First-principles data

## amorphous-phase InGaZnO₄, In atom (bonded to 7 O at 2.08 to 2.61 Å), sample 7, generated by quenching, no defect introduced
r²SCAN results
remark: such values missed their lab check, which had only other elements; a learned potential made the glass
QCC C_Q for In-115: 269 MHz
asymmetry ηQ of the quadrupole coupling tensor: 0.59